First-principles data

| Formula | Symmetry | Case | Theory | Remark | Result | expt. |
|---|---|---|---|---|---|---|
| Sc₂Ag₂TeSe₃ | Fmm2 | - | PBE | - | hole effective mass (harmonic mean over directions) 0.820 m_e | - |
| InAlO₃ | P6₃/mmc | - | PBEsol | - | hole effective mass (harmonic mean over directions) 1.427 m_e | - |
| LaKO₂ | R3̄m | biaxially strained by +3.6% in the (101̄0) plane | PBEsol | - | hole effective mass (harmonic mean over directions) 1.653 m_e | - |
| thortveitite (Sc2Si2O7) | C2/m | - | LDA | - | hole effective mass (harmonic mean over directions) 3.162 m_e | - |
| LiNiO6Br | P312 | - | revPBE | doubtful | hole effective mass (harmonic mean over directions) 5.351 m_e | - |
| ZnTlY₃P₄ | P4̄3m | - | PBE | - | hole effective mass (harmonic mean over directions) 0.835 m_e; G_Hill 9.41 GPa; Hill-averaged Young's modulus 26.17 GPa; c11 59.88 GPa; c12 29.78 GPa | - |
| Ti₂LuNaO₆ | Amm2 | external pressure of 5 GPa | WC | - | hole effective mass (harmonic mean over directions) 1.367 m_e | - |
| Ge₂SiN₄ | Pm | - | LDA | doubtful | hole effective mass (harmonic mean over directions) 1.625 m_e | - |
| zinc tin trioxide (ZnSnO₃) | R32 | - | LDA | - | hole effective mass (harmonic mean over directions) 1.599 m_e; G_Hill 62.72 GPa; Hill-averaged Young's modulus 169.2 GPa; c11 298.3 GPa; c12 169.7 GPa | - |
| MgSnO₂ | P4/nmm | - | rev-vdW-DF2 | - | hole effective mass (harmonic mean over directions) 1.087 m_e | - |
| SnWO5 | Pm | +1.6% biaxial strain in the (001) plane | PBEsol | doubtful | hole effective mass (harmonic mean over directions) 2.149 m_e; E(ε) − E(0) 5.721 meV atom⁻¹ | - |
| Al₆N₅P | Cm | - | PBEsol+D3 | - | hole effective mass (harmonic mean over directions) 0.370 m_e | - |
| TaLi₂SbO₆ | R3 | biaxially strained by +1.2% in the (112̄0) plane | PBEsol | doubtful | hole effective mass (harmonic mean over directions) 2.157 m_e | - |
| HfS2 | Pca21 | - | PBE | - | hole effective mass (harmonic mean over directions) 0.374 m_e | - |
| corundum-type indium sesquioxide | R3̄c | biaxially strained by -1.5% in the (0001) plane | PBEsol | doubtful | hole effective mass (harmonic mean over directions) 1.334 m_e | - |
| bismuth(III) telluride (Bi₂Te₃) | Pnma | - | SCAN | doubtful | hole effective mass (harmonic mean over directions) 0.261 m_e | Bi2Te3 (R-3m): hole mass = 0.21 m_e (300 K) |
| rock salt barium sulphide | Fm3̄m | biaxially strained by +1% in the (001) plane | PBEsol | - | hole effective mass (harmonic mean over directions) 0.525 m_e; E(ε) − E(0) 2.146 meV atom⁻¹; mean in-plane stress σ_∥ (positive = tensile) 1.083 GPa | - |
| MgCdSn2O6 | R3 | +0.75% biaxial strain in the (10-10) plane | PBEsol+D3 | - | hole effective mass (harmonic mean over directions) 2.183 m_e | - |
| SnHfZn₂O₆ | R3 | biaxially strained by +1.2% in the (112̄0) plane | PBEsol | doubtful | hole effective mass (harmonic mean over directions) 4.057 m_e | - |
| Be2Zn2S3Se | P3m1 | - | SCAN | - | hole effective mass (harmonic mean over directions) 0.435 m_e | - |
| Fe₃RuC₄ | R3 | biaxially strained by -2.25% in the (112̄0) plane, cell otherwise fixed | AM05 | doubtful: the gap is so narrow that the bands may be inverted | hole effective mass (harmonic mean over directions) 2.483 m_e | - |
| MgCdTe2 | R3m | +1.5% biaxial strain in the (0001) plane, other dimensions held | GLLB-SC | - | hole effective mass (harmonic mean over directions) 0.313 m_e | - |
| TiSnPb₂O₆ | R3m | - | r2SCAN | - | hole effective mass (harmonic mean over directions) 0.774 m_e | - |
| Mo₃WS₈ | Pmm2 | biaxially strained by +2% in the (010) plane | PBE+D3(BJ) | - | hole effective mass (harmonic mean over directions) 0.622 m_e; E(ε) − E(0) 11.41 meV atom⁻¹; mean in-plane stress σ_∥ (positive = tensile) 5.331 GPa | - |
| Bi2Te2S | - | sheet, +3.6% uniaxial strain along a shortest lattice vector | r2SCAN | - | hole effective mass (harmonic mean over directions) 0.267 m_e; E(ε) − E(0) 7.845 meV atom⁻¹; uniaxial stress (tension positive) 2.188 N/m | - |
| AlIn3N4 | Cm | -2.25% biaxial strain in the (010) plane | LDA | doubtful | hole effective mass (harmonic mean over directions) 0.431 m_e | - |
| brannerite-type cadmium metavanadate | C2/m | - | AM05 | - | hole effective mass (harmonic mean over directions) 1.127 m_e | - |
| NbBa₂ScO₆ | P4/mmm | - | PBEsol | doubtful | hole effective mass (harmonic mean over directions) 1.545 m_e | - |
| Al₂GaIn₅N₈ | Cm | - | r2SCAN | - | hole effective mass (harmonic mean over directions) 0.378 m_e | - |
| Al₄PAs₃ | Pmm2 | biaxially strained by +1.5% in the (001) plane | r2SCAN | - | hole effective mass (harmonic mean over directions) 0.282 m_e; E(ε) − E(0) 3.778 meV atom⁻¹; mean in-plane stress σ_∥ (positive = tensile) 1.791 GPa | - |
| SnGe₇Te₈ | Cm | - | optB88-vdW | - | hole effective mass (harmonic mean over directions) 1.068 m_e | - |
| Mo4SSe7 | P3m1 | +1% biaxial strain in the (0001) plane | rev-vdW-DF2 | - | hole effective mass (harmonic mean over directions) 1.086 m_e; E(ε) − E(0) 2.518 meV atom⁻¹; mean in-plane stress σ_∥ (positive = tensile) 2.121 GPa | - |